DFT results

Formula; Symmetry; Theory; Remark; Mixing enthalpy with respect to P4/mmm Pb2SeTe and P4/mmm Sn2SeTe [meV/atom]
PbSn3Se2Te2; I4/mmm, #139; vdW-DF2; doubtful: it includes the strain energy of another functional's geometry; -8.309
SnPbSeTe; I-4m2; SevenNet-l3i5 (machine-learned potential); doubtful: the cell and its end members may not have kept one structure; 2.450